Simulation summary

ordered CsPbI₀.₅Br₂.₅ (Cm, no. 8) by rSCAN (remark: doubtful: it includes the strain energy of another functional's geometry) => excess enthalpy over a mechanical mixture of Cmcm CsPbI₃ and Cmcm CsPbBr₃ 2.953 meV/atom